DFT results

## Mn3Mg5O8 in R-3m
r²SCAN+U results
cell volume per atom: 9.9 Å^3/atom

## AgC2Sb in Cc
r²SCAN+rVV10 results
cell volume per atom: 16.9 Å^3/atom

## Sn3CrP4 in P3
r²SCAN+rVV10 results
cell volume per atom: 22.3 Å^3/atom

## Zn2Sr3O5 in Ccce
r2SCAN results
cell volume per atom: 15.4 Å^3/atom